Simulation summary

BiAg₄Mg₄Sb₃ in I4mm was studied in OFR2 (remark: doubtful: it includes the strain energy of another functional's geometry), where its mixing enthalpy with respect to P4/nmm MgAgBi and P4/nmm MgAgSb equals 4.579 meV/atom.

Within r2SCAN meta-GGA, Mg2Ag2BiSb in Imma (remark: doubtful: the cell and its end members may not have kept one structure) is found to have a mixing enthalpy with respect to P4/nmm MgAgBi and P4/nmm MgAgSb of 5.916 meV/atom.